Calculated properties

- HfZrO<sub>4</sub> (HZO) (space group No. 7), La incorporated on the Zr sublattice next to Ti incorporated on the Hf sublattice, polar orthorhombic phase, Hf and Zr in alternate (001) planes, charge -1, atom: O with 1 Ti at 1.85 Å, 1 Zr at 2.11 Å and 1 La at 2.25 Å, 1.9 Å from the defect: HSE06 ΔSCF on r2SCAN geometries (remark: such values missed their lab check) oxygen 1s core-electron binding energy minus its value at the same site in the defect-free lattice -0.30 eV, ΔE<sub>B</sub>(O 1s) relative to the perfect-crystal O site average -0.54 eV
- non-crystalline In-Zn oxide of metal composition In:Zn = 2:1, O atom (neighbours Zn at 1.88 Å (which has 5 O), Zn at 1.90 Å (4 O), In at 2.05 Å (5 O)), defect-free, quenched sample 8: HSE06 ΔSCF on r2SCAN geometries (remark: not checked against measurements; a learned potential made the glass) E<sub>B</sub>(O 1s) − ⟨E<sub>B</sub>(O 1s, defect-free film)⟩ -0.70 eV
- Mo(110) (clean surface), O atom (bonded to C and Hf) of intact adsorbed Hf(OEt)4, coverage 0.65 per nm²: PBEsol ΔSCF on r2SCAN+rVV10 geometries (remark: not checked against measurements) core-level O 1s binding-energy shift (relative to O bonded to C and Hf in gaseous Hf(OEt)4, a mean over 4 such atoms, after adding the adsorbate-free surface's work function) -0.52 eV
- SiO<sub>2</sub>/GaN stack with interfaces on the polar GaN faces, O atom (bonded to 1 Si at 1.58 Å and 1 Ga at 1.85 Å with an angle of 115°; 2.6 Å from the defect's centre; 1.4 Å into the amorphous SiO2 from the interface at the N face (000-1) of GaN) at an O vacancy (charge 0; 1.7 Å into the amorphous SiO2 from the interface at the N face (000-1) of GaN) in a stack: r2SCAN ΔSCF on HSE06 geometries (remark: atoms' shifts narrowly missed their lab check; one small model of the interface) ΔBE(O 1s) vs. the interior mean of defect-free amorphous SiO<sub>2</sub> -1.66 eV
- all-amorphous Al<sub>2</sub>O<sub>3</sub>-on-InGaZnO<sub>4</sub> stack, O atom (bonded to 3 Al at 1.79 to 1.94 Å; 2.8 Å from the defect's centre; 4.5 Å into the amorphous Al2O3 from the interface) at an O vacancy with added N (charge -1; 2.6 Å into the amorphous Al2O3 from the interface) in a stack: r2SCAN ΔSCF on HSE06 geometries (remark: atoms' shifts narrowly missed their lab check; one small model of the interface; includes a wider rearrangement of the stack) O 1s chemical shift relative to the same atom in the absence of the defect 0.04 eV
- non-crystalline In-Ga oxide of metal composition In:Ga = 1:1, O atom (neighbours Ga at 1.88 Å (which has 4 O), Ga at 1.93 Å (4 O), Ga at 1.95 Å (4 O); 2.36 Å from the defect) at an O vacancy holding one H (charge +1; as H on metal; the missing O was bonded to 2 In and 2 Ga; nearest metals Ga at 2.1 Å, In at 2.2 Å, Ga at 2.4 Å, In at 2.9 Å and In at 3.4 Å): LAK ΔSCF on r2SCAN geometries (remark: not checked against measurements; a learned potential made the glass; the structure isn't a minimum in HSE06; without the cell's charged background, about 0.2 eV higher per unit of positive charge) E<sub>B</sub>(O 1s) − ⟨E<sub>B</sub>(O 1s, defect-free film)⟩ 1.34 eV
- Al<sub>2</sub>O<sub>3</sub> on (0001) Al<sub>0.25</sub>Ga<sub>0.75</sub>N, O atom (bonded to 3 Al at 1.76 to 2.08 Å; 2.8 Å from the defect's centre; 5.1 Å into the amorphous Al2O3 from the interface at the Ga face (0001) of Al0.25Ga0.75N) at an O vacancy (charge 0; 3.6 Å into the amorphous Al2O3 from the interface at the Ga face (0001) of Al0.25Ga0.75N) in a stack: r2SCAN ΔSCF on HSE06 geometries (remark: atoms' shifts narrowly missed their lab check; one small model of the interface; the glass has partly ordered) O 1s chemical shift relative to the same atom in the absence of the defect -0.39 eV
- hydroxylated α-Al<sub>2</sub>O<sub>3</sub>(0001) slab carrying 15.3 bridging OH groups per square nanometer of surface, O atom (bonded to C and Ti; accepting an H bond from O; one of 4 alike) of intact adsorbed Ti(OEt)4, coverage 0.73 per nm²: HSE06 ΔSCF on r2SCAN+rVV10 geometries (remark: not checked against measurements) core-level O 1s binding-energy shift (relative to O bonded to C and Ti in gaseous Ti(OEt)4) -0.70 eV
- MgO (space group Fm-3m), F on O's site next to Li on Mg's site, charge 0, atom: O with 1 Li at 2.00 Å and 5 Mg at 2.04 to 2.08 Å, 2.0 Å from the defect: HSE06 ΔSCF on r2SCAN geometries (remark: such values missed their lab check) O 1s core-level binding energy shift from the defect-free crystal -0.33 eV
- amorphous In-Zn oxide (In:Zn = 1:5), O atom (of a hydroxyl; neighbours Zn at 2.03 Å (which has 4 O), In at 2.24 Å (6 O), In at 2.26 Å (5 O); H at 1.011 Å; 1.01 Å from the defect) at interstitial H (charge +1; as a hydroxyl; nearest metals Zn at 2.3 Å, Zn at 2.4 Å, In at 2.5 Å, In at 2.7 Å and Zn at 2.9 Å): r2SCAN ΔSCF (remark: a learned potential made the glass; without the cell's charged background, about 0.2 eV higher per unit of positive charge) E<sub>B</sub>(O 1s) − ⟨E<sub>B</sub>(O 1s, defect-free film)⟩ 1.14 eV
- m-hafnium oxide, In incorporated on the Hf sublattice next to interstitial Cu, charge +2, atom: O with 1 Cu at 1.82 Å, 2 Hf at 2.15 to 2.22 Å and 1 In at 2.27 Å, 1.8 Å from the defect: r2SCAN ΔSCF (remark: such values missed their lab check; less sure, as charge may have moved towards the hole) oxygen 1s core-electron binding energy minus its value at the same site in the defect-free lattice 1.05 eV, ΔE<sub>B</sub>(O 1s) relative to the perfect-crystal O site average 0.80 eV, core-hole screening component of the oxygen 1s XPS chemical shift vs. the same crystallographic site in the defect-free crystal -0.62 eV
- amorphous InGaZnO4 (cooled at 270 K/ps), O atom (of a hydroxyl; neighbours Zn at 2.04 Å (which has 5 O), Zn at 2.06 Å (4 O), In at 2.21 Å (5 O); H at 0.984 Å; 0.98 Å from the defect) at two interstitial H from a split H2 (charge 0; as one H on metal and a hydroxyl; the metals nearest to either H are Zn at 1.7 Å, In at 2.1 Å, Zn at 2.5 Å, Zn at 2.5 Å and In at 2.7 Å): LAK ΔSCF on r2SCAN geometries (remark: a learned potential made the glass) E<sub>B</sub>(O 1s) − ⟨E<sub>B</sub>(O 1s, defect-free film)⟩ 1.63 eV